Calculated properties

According to r²SCAN molecular dynamics, one impact of a neutral 50 eV Ar atom on low-quartz SiO₂(0001) with 9.7 geminal silanols per square nanometre, in which 6.3 OH per square nanometre have been exchanged for Cl (incident along the normal, aimed at a point 0.1 Å from the highest Si atom, on a line that passes 1.97 Å from Cl 2.7 Å above the top and 1.32 Å from H 1.7 Å above the top, slab at 0 K, depths below the host's highest atom, negative above it) (remark: the total energy wasn't well conserved; one trajectory, not a mean) has a ΔE_pot(t = 26.5 fs) of 2.14 eV, a ΔE_pot(t = 30.9 fs) of 6.29 eV, a ΔE_pot(t = 39.8 fs) of 21.50 eV, a ΔE_pot(t = 87.7 fs) of 28.67 eV, a ΔE_pot(t = 209 fs) of 21.09 eV and a ΔE_pot(t = 331 fs) of 14.22 eV.
According to r²SCAN molecular dynamics, one impact of a neutral 25 eV Kr atom on Br/Si(100)-(2×1) (two Br per dimer, one on each atom) (incident along the normal, on a line that passes 0.93 Å from Br 2.1 Å above the top and 0.70 Å from Si at the top, slab at 0 K, depths below the host's highest atom, negative above it) (remark: one trajectory, not a mean) has a ΔE_pot(t = 667.9 fs) of 8.83 eV.